DFT results

We ran rev-vdW-DF2 on the band of the Si-H stretch of SiH3 bonded to Si (2 modes per cell) at the reacting site after the step Si2H6(g) → Si2H5* + H* (at two bonded surface atoms (bare Si and bare Ge)) on Si(110) slab with H atoms on the remaining surface sites (A_cell = 1.3 nm²) (remark: not checked against measurements; the product may have lower forms) and found that its infrared intensity (per cell, field normal to the surface) is 69 km/mol.
We ran r2SCAN on an O atom (bonded to 2 In and 2 Ga; to 1 In and 2 Ga without the defect; 2.76 Å from the defect) at an O vacancy with one H 2.8 Å away (charge -1; as H on metal; the missing O was bonded to 3 In; the metals nearest to the vacant site are In at 1.6 Å, In at 1.8 Å, In at 2.3 Å, In at 3.2 Å and Ga at 3.6 Å) in amorphous oxide with a metal composition of In:Ga:Zn = 3:1:1 (remark: such values missed their lab check; a learned potential made the glass; it may ionize in a larger cell; metals trap two of the electrons, and in HSE06 such forms are almost never as stable as charge +1) and found that its quadrupole coupling C_Q of ¹⁷O is 2.86 MHz and its field-gradient asymmetry η is 0.87.
When the band of the bend of OH bonded to Si (3 modes per cell) at the reacting site after the step O-H* + Hf(NMe2)4 → O-Hf(NMe2)3* + HNMe2 on (0001) surface of β-Si3N4 bearing 6.0 OH and 6.0 NH per square nanometer (A_cell = 1.5 nm²) is calculated with r2SCAN+rVV10 (remark: such values missed their lab check in r2SCAN+rVV10; the product may have lower forms), the harmonic wavenumber of the band's lowest mode is 1014 cm-1, the harmonic wavenumber of the band's highest mode is 1050 cm-1, the harmonic wavenumber (as seen by a field normal to the surface) is 1044 cm-1 and the harmonic wavenumber (as seen by a field parallel to the surface) is 1025 cm-1.
We ran r2SCAN on a phosphorus atom occupying a nitrogen lattice site in wurtzite aluminum nitride (total magnetic moment 0 μB for q = +4 and 1 μB for q = +3) (remark: it has rearranged away from the named sites; the same atoms are lower as another defect; an unsure charge correction; one vibration describes it poorly; one charge would lose its carrier to a band; from an extrapolated curve; such values missed their lab check) and found that its Huang Rhys factor (charge +4, from the geometry of charge +3) is 18.
We ran harmonic transition-state theory on RPBE//rev-vdW-DF2 on the reaction Co(iPr-dad)2* → Co(iPr-dad)* + iPr-dad* on Co/Si-terminated CoSi(100) precovered with 15.4 Si per nm² (1.56 nm² cell, iPr-dad: 1,4-diisopropyl-1,4-diazabutadiene) (remark: the barrier may be far too high, as the path may not begin at the reactant's lowest pose; the surface itself rearranges; the layer is metastable; only an estimate, as no saddle converged) and found that its log10 of the reaction probability per collision from the gas (300 °C) is -20.3.
We ran rev-vdW-DF2 on SiH3N(C(CH3)(NCH3))(CH3)* → Me-amd* + SiH3* over NiSi(010), Ni/Si termination, axes b < a < c (Me-amd: N,N'-dimethylacetamidinate) (remark: not checked against measurements; a pose with a barely broken bond is lower) and found that its reaction energy (each species adsorbed separately) is -0.85 eV.
We ran PBE0-D3(BJ)/SMD//B3LYP-D4 with 12 explicit outer waters on the reaction [Pb(C3H4N2)(H2O)3]²⁺ + C3H4N2 ⇌ [Pb(C3H4N2)2(H2O)2]²⁺ + H2O in aqueous solution (ligand, in any protonation state: imidazole) (remark: the same calculation in ωB97M-V/SMD missed its lab check; the method's mean absolute error on like measurements is 3.3 log units) and found that its log10 of the binding constant at 25 °C is 0.7.
When the band of the Si-O stretch of O bonded to Ru and Si (mixed with the motion of the slab's own bonds; one mode per cell) at the reacting site after the step O-H* + Ru(EtCp)(dmpd) → O-Ru(dmpd)* + EtCpH (dmpd = 2,4-dimethylpentadienyl) on α-cristobalite SiO2(101) surface with 4.9 single silanol groups per nm² (A_cell = 1.6 nm²) is calculated with r2SCAN+rVV10 (remark: not checked against measurements; the product may have lower forms), the infrared intensity (per cell, field normal to the surface) is 320 km/mol.
We ran r2SCAN-D4//ωB97X-D3(BJ) on the gas-phase dissociation TiCl3(Me-amd) → TiCl2(Me-amd) + Cl (Me-amd: N,N'-dimethylacetamidinato) (remark: not checked against measurements) and found that its bond dissociation energy at 0 K is 3.70 eV.
When an O atom (neighbours Ga at 1.89 Å (which has 5 O), Zn at 2.07 Å (3 O), Zn at 2.07 Å (4 O), Zn at 2.12 Å (5 O), Zn at 2.32 Å (4 O); 3.16 Å from the defect) at an O vacancy (charge 0; the missing O was bonded to 1 Ga and 3 Zn; nearest metals Zn at 1.2 Å, Ga at 1.9 Å, Zn at 2.3 Å, Zn at 2.6 Å and Zn at 3.6 Å) in amorphous oxide with a metal composition of In:Ga:Zn = 2:1:2 is calculated with r2SCAN ΔSCF (remark: not checked against measurements; a learned potential made the glass), the core-level O 1s binding-energy shift (relative to its element's mean in the defect-free film) is 0.03 eV.
We ran r2SCAN on F on O's site next to Si on Y's site in cubic Y2O3 (space group Ia-3) (charge +2, C1 symmetry, local vibrational mode: the 3rd highest of 4, mainly a stretch of O-Si) (remark: its lab check passed, but had no case like this) and found that its harmonic wavenumber is 762 cm-1, its harmonic wavenumber (³⁰Si in place of ²⁸Si at the defect's Si) is 753 cm-1 and its harmonic wavenumber (¹⁸O in place of ¹⁶O at an O 1.69 Å from the defect's Si) is 742 cm-1.
When the gas-phase abstraction Ru(Me-amd)2(CO)2 + CH3 → Ru(CH3NC(CH3)NCH2)(Me-amd)(CO)2 + CH4 (Me-amd: N,N'-dimethylacetamidinate) is calculated with transition-state theory with Eckart tunneling on ωB97M-V//ωB97X-D3(BJ) (remark: not checked against measurements), the log10 of the rate constant in cm³ molecule⁻¹ s⁻¹ (100 °C, high-pressure limit) is -17.5, the log10 of the rate constant in cm³ molecule⁻¹ s⁻¹ (200 °C, high-pressure limit) is -16.7, the log10 of the rate constant in cm³ molecule⁻¹ s⁻¹ (300 °C, high-pressure limit) is -16.1 and the log10 of the rate constant in cm³ molecule⁻¹ s⁻¹ (400 °C, high-pressure limit) is -15.6.
When Zn/wurtzite ZnO(10-10) (single adatom, bare surface) is calculated with transition-state theory on r2SCAN+rVV10 (remark: this method missed its lab check on barriers), the rate per path of hopping in the easiest direction (25 °C) is 3.6e+06 s⁻¹, the rate per path of hopping in the easiest direction (100 °C) is 5.6e+07 s⁻¹, the rate per path of hopping in the easiest direction (250 °C) is 1.3e+09 s⁻¹ and the rate per path of hopping in the easiest direction (400 °C) is 7.3e+09 s⁻¹.
We ran TASK on r2SCAN geometries on F-43m 3C-SiC with Zn impurities filling 3.12% of the C sites (N_Zn = 1.5×10²¹ cm⁻³) (periodic neutral impurities, r2SCAN lattice of the undoped host, spin-orbit coupling neglected) (remark: not checked against measurements; the valence band edge is ill-defined) and found that its mean energy of the minority-spin Zn p level in the conduction band (above the valence band edge) is 2.08 eV, its bottom of the minority-spin Zn p level in the conduction band (above the valence band edge) is 1.99 eV, its top of the minority-spin Zn p level in the conduction band (above the valence band edge) is 2.27 eV, its filling of the minority-spin Zn p level in the conduction band is 1.0 % and its share on Zn of the minority-spin Zn p level in the conduction band is 29 %.
When HCO adsorbed on Ru(0001) precovered with 1.3 dmpd per nm² (1.59 nm² cell, dmpd: 2,4-dimethylpentadienyl) is calculated with optB88-vdW//rev-vdW-DF2 (remark: the same calculation in rev-vdW-DF2 missed its lab check on clean surfaces; an adsorbed state may be short-lived), the formation energy (against CH4(g), H2O(g) and H2(g)) is 1.01 eV.
We ran HSE06 at r2SCAN's lattice on As on Te's site next to P on Te's site in zinc-blende CdTe (space group F-43m) (charge +1, Cs symmetry, local vibrational mode: the highest of 4, mainly a stretch of As-P) and found that its harmonic wavenumber (64-site cell, one k-point) is 369 cm-1.